First-principles data

Task: estimate the diffusion Monte Carlo on cohesion (with LDA's fixed nodes) result for LiAlSi3O8 (P-1, No. 2).
Answer: cohesive energy by diffusion Monte Carlo 6.28 eV per atom

Q: What does diffusion Monte Carlo on cohesion (with LDA's fixed nodes) give for SiAs4Te7 (P-3m1, No. 164)?
A: The cohesive energy by diffusion Monte Carlo is 2.74 eV per atom.